r2SCAN predicts that RhAl (Pm-3m) (in tension along [111], other stresses relaxed) has a bond distance r_Rh–Al (bond with the largest elongation, ε_tensile = 0%) of 2.578 Å, a bond distance r_Rh–Al (bond with the largest elongation, ε_tensile = 1%) of 2.603 Å, a bond distance r_Rh–Al (bond with the largest elongation, ε_tensile = 2.5%) of 2.642 Å, a bond distance r_Rh–Al (bond with the largest elongation, ε_tensile = 5%) of 2.707 Å, a bond distance r_Rh–Al (bond with the largest elongation, ε_tensile = 7.5%) of 2.771 Å and a bond distance r_Rh–Al (bond with the largest elongation, ε_tensile = 10%) of 2.835 Å.